* BaNi2GePb [I4mm]: WC (remark: doubtful: it includes the strain energy of another functional's geometry) E_form -0.3 eV per atom
* RuSTe [Cm]: DFT (PBEsol) E_form -0.3 eV per atom
* LuO3Y [P3m1, no. 156]: SevenNet-l3i5 (machine-learned potential) E_form -3.5 eV per atom
* ordered PbHf0.5Ti0.5O3 [P4/mmm, no. 123]: DFT (PBEsol) E_form -2.5 eV per atom